First-principles data

* Na5PO4Te in P4/nmm: HSEsol+SOC electron effective mass 0.37 electron masses
* KAuH2S2 in Pm: GGA-PBEsol electron effective mass 0.24 electron masses
* BiNbO4 in I4_1/amd: LAK electron effective mass 0.53 electron masses
* CuC2N3 in Cmcm, under +1.2% shear between [001] and [100]: r²SCAN+D3(BJ) electron effective mass 0.37 electron masses
* Yb2O2S in P-3m1, external pressure of 12 GPa: GGA-PBEsol electron effective mass 0.63 electron masses
* Li2PdBr6 in R-3: rev-vdW-DF2 electron effective mass 1.27 electron masses
* Na2AgCoCl6 in P-3m1: r²SCAN electron effective mass 1.71 electron masses
* Cs2Al2Se3S in Pm: mBEEF electron effective mass 0.38 electron masses